DFT results

Q: What does DFT-PBEsol give for AgPdSn (space group Imm2)?
A: The K0 is 122 GPa.

Task: estimate the MACE-MPA-0 (machine-learned potential) result for La3YNi4 (space group Cm, No. 8).
Answer: K0 56 GPa

Q: What does DFT-PBEsol give for RbLiCdF6 (space group P312)?
A: The K0 is 25 GPa.

Q: What does optB88-vdW give for Cs2LiRhCl6 (space group P-3m1, No. 164)?
A: The K0 is 19 GPa.

Task: estimate the DFT-PBEsol result for Ta3V2CN4 (space group P-6m2).
Answer: K0 341 GPa

Q: What does DFT-PBEsol give for BeCdSSe (space group Pmc2_1, No. 26)?
A: The K0 is 69 GPa.

Task: estimate the DFT-HSE06 result for TaMo2Mn (space group Immm, No. 71).
Answer: K0 262 GPa

Q: What does PET-OMAD-S (machine-learned potential) give for Ru3PdAl4 (space group Im-3m, No. 229)?
A: The K0 is 195 GPa.